First-principles data

crystal  symmetry  system  method  remark  result
D022-TiGa3  I4/mmm  r2SCAN structure  r²SCAN + spin-orbit coupling  -  areal ballistic conductance for transport normal to the (001) plane 0.495 ×10¹⁵ S/m²; areal ballistic conductance for transport normal to the (100) plane 0.547 ×10¹⁵ S/m²; areal ballistic conductance for transport normal to the (110) plane 0.498 ×10¹⁵ S/m²; areal ballistic conductance for transport normal to the (101) plane 0.548 ×10¹⁵ S/m²; areal ballistic conductance for transport normal to the (111) plane 0.504 ×10¹⁵ S/m²
Al1 Au2 Hf3  Fd-3m  r2SCAN structure  HSE06  -  areal ballistic conductance for transport normal to the (001) plane 0.240 ×10¹⁵ S/m²; areal ballistic conductance for transport normal to the (110) plane 0.240 ×10¹⁵ S/m²; areal ballistic conductance for transport normal to the (111) plane 0.239 ×10¹⁵ S/m²
WAlB MAB phase  -  -  RPBE  not checked against measurements  areal ballistic conductance for transport normal to the (001) plane 0.319 ×10¹⁵ S/m²; areal ballistic conductance for transport normal to the (100) plane 0.442 ×10¹⁵ S/m²; areal ballistic conductance for transport normal to the (010) plane 0.197 ×10¹⁵ S/m²; areal ballistic conductance for transport normal to the (110) plane 0.433 ×10¹⁵ S/m²; areal ballistic conductance for transport normal to the (101) plane 0.382 ×10¹⁵ S/m²; areal ballistic conductance for transport normal to the (011) plane 0.314 ×10¹⁵ S/m²
Ca6Ag16N  Im-3m  r2SCAN structure  GGA-PBEsol  -  areal ballistic conductance for transport normal to the (001) plane 0.303 ×10¹⁵ S/m²; areal ballistic conductance for transport normal to the (110) plane 0.293 ×10¹⁵ S/m²; areal ballistic conductance for transport normal to the (111) plane 0.297 ×10¹⁵ S/m²